Simulation summary

When a Si atom (in a molecule with no bond to the surface; bonded to N and 3 C) of intact adsorbed SiMe3(NEt2) on ruthenium (0001) bearing a complete H adlayer in the fcc positions (coverage 0.99 per nm²) is calculated with r²SCAN+rVV10 (remark: at best metastable, as a reacted form is lower), the Si–N bond length is 1.74 angstrom, the Si–C bond length is 1.87 angstrom and the vertical position with respect to the top non-H surface atom prior to adsorption is 4.9 angstrom.
When a Si atom (in a molecule with no bond to the surface; bonded to N and 3 C) of intact adsorbed SiMe3(NEt2) on a-Al2O3 functionalized with OH at 7.2 groups/nm² (coverage 0.90 per nm²) is calculated with r²SCAN+rVV10 (remark: one small patch, and a learned potential made the glass; the surface is metastable, as it has a lower form), the Si–N bond length is 1.78 angstrom, the shortest Si-C bond distance is 1.86 angstrom, the longest Si–C bond is 1.87 angstrom and the vertical position with respect to the top non-H surface atom prior to adsorption is 1.6 angstrom.
We ran r²SCAN+rVV10 on a Si atom (bonded to 2 N and 2 C) of intact adsorbed SiMe2(NMe2)2 on non-crystalline HfO2 carrying 6.7 fluorine atoms per nm² of surface (coverage 0.84 per nm²) (remark: one small patch, and a learned potential made the glass; the surface is metastable, as it has a lower form) and found that its Si–N bond length is 1.81 angstrom, its shortest Si-C bond distance is 1.86 angstrom, its longest Si–C bond is 1.87 angstrom and its vertical position with respect to the top non-H surface atom prior to adsorption is 0.1 angstrom.
When V_{Al}–Si_{Al} in w-aluminum nitride (charge 0, C1 symmetry) is calculated with DFT-r2SCAN, the shortest Si–N bond length at the defect is 1.687 angstrom and the total magnetic moment (spin contribution) is 2 μ_B.